With SevenNet-l3i5 (machine-learned potential), we obtain for Ba1 Cu2 Eu1 F2 Se2 (P4mm) a mean atomic volume of 20 Å3/atom.
Calculations on AgGaS2 (P3m1) with hybrid DFT (HSE06) (remark: doubtful: the cells may differ in a second way, such as a distortion that only some of them made, so their differences needn't come from the stated change) yield an electron band mass of 0.34 m₀.
Calculations on Al5 Mg1 Sc4 (P4/mmm) with DFT (r2SCAN) yield a mean atomic volume of 19 Å3/atom.
With DFT-PBEsol, we obtain for Ru3 V5 (P4/mmm) (+0.75% (001) biaxial strain) an average DOS within approximately ±0.2 eV of the Fermi level of 1.089 states/eV per atom, a ΔE vs. the undeformed cell of 1.928 meV per atom and a mean in-plane normal stress in the tension-positive convention of 3.208 GPa.
With hybrid DFT (HSE06), we obtain for Cr5 Ga1 V6 (Immm) (remark: doubtful: it includes the strain energy of another functional's geometry) an E_f of 0.3 eV per atom.
Calculations on Mg1 Pd2 Zr1 (P6₃/mmc) with vdW-DF-cx yield a mean atomic volume of 18 Å3/atom.
Calculations on a 2D form of arsenic(III) selenide with DFT-PBEsol yield a minimum optical phonon frequency ω_min at the Γ point (imaginary modes negative) of 48.68 1/cm.
Calculations on Sc3InN4 (Pm-3m) (+2% biaxial strain in the (001) plane) with DFT-PBEsol (remark: doubtful) yield an average electronic part of the relative permittivity of 12.58 and a zero-frequency electronic refractive index (directional average) of 3.547.
With hybrid DFT (HSE06), we obtain for As3 Ga1 Sn1 Zn1 (Imm2) a theoretical energy gap of 0.5 eV.
With PET-OMat-S (machine-learned potential), we obtain for CoFe4Ni3 (C2) a minimum optical phonon frequency ω_min at the Γ point (imaginary modes negative) of 109.2 1/cm.
Calculations on Ga4 Mn3 (Immm) with MACE-MPA-0 (machine-learned potential) (remark: without LO-TO splitting) yield a highest phonon wavenumber at q = 0 (without LO–TO splitting) of 236 1/cm.
Calculations on Be1 Se1 Te1 Zn1 (P3m1) with hybrid DFT (HSE06) (remark: doubtful: it includes the strain energy of another functional's geometry) yield an E_f of -0.6 eV per atom.
With hybrid DFT (HSE06), we obtain for Nb1 Te3 (Cmcm) an average DOS within approximately ±0.2 eV of the Fermi level of 0.337 states/eV per atom.
Calculations on ordered Sn₀.₁₂₅Si₀.₈₇₅C (R3m) with DFT (r2SCAN) yield a mean atomic volume of 11 Å3/atom.
With hybrid DFT (HSE06), we obtain for Ag4CuAl3 (P2/m) an average DOS within approximately ±0.2 eV of the Fermi level of 0.217 states/eV per atom and a Hill-averaged Young's modulus of 93.81 GPa.
Calculations on Al3 Rh2 Ru1 (P4/mmm) with DFT-PBEsol (remark: doubtful) yield an average DOS within approximately ±0.2 eV of the Fermi level of 0.293 states/eV per atom.